Computed values

BiGeTe3 in R-3 | QSGW | smallest direct gap from quasiparticle self-consistent GW 1.07 eV
HgP2 in P63/mmc | QSGW | smallest direct gap from quasiparticle self-consistent GW 1.05 eV